an In(101) coating on HfSiO<sub>4</sub>(101) (zircon type) was studied in r2SCAN+rVV10 (remark: this method failed a lab check: a work of adhesion's change between two substrates), where its work of separation W<sub>sep</sub> equals 0.91 J/m² and its W<sub>adh</sub> (upper limit 2 × metal surface energy) equals 0.91 J/m².
Within r2SCAN+rVV10, a Pt(111) coating on AlF<sub>3</sub>(10−10) (rhombohedral trifluoride type) (remark: this method failed a lab check: a work of adhesion's change between two substrates) is found to have a work of separation W<sub>sep</sub> of 0.23 J/m², a W<sub>adh</sub> (upper limit 2 × metal surface energy) of 0.23 J/m² and a θ<sub>c</sub> of 153 °.